amorphous Al2O3 with 7.2 OH per nm², reaction Si2H6 → SiH2(SiH3)* + H*, 1.11 nm² cell, gas at 10 Pa / transition-state theory on HSE06-D3(BJ)//r2SCAN+rVV10 (remark: r2SCAN+rVV10 missed its lab check on sticking probabilities; a lower path may exist; includes a surface proton's move; one patch of a glass that a learned potential made; the saddle may be that of another motion; the slab has a lower form; with estimated vibrations) / log10 k$_{fwd}$ (k$_{fwd}$ in s⁻¹, adsorbed reactant) at 250 °C -1.3
dried a-SiO$_2$ with strained, exposed Si sites and 1.4 free OH/nm², reaction MoOCl4 → MoOCl2* + Cl* + Cl* (in which further bonds part too, opening one of the surface's Si-O bonds), 1.45 nm² cell / r2SCAN+rVV10 (remark: this method missed its lab check on barriers; a lower path may exist; one patch of a glass that a learned potential made; the slab has a lower form) / ΔE‡ (from the adsorbed state) 0.02 eV / saddle-point energy relative to the isolated reactants -0.85 eV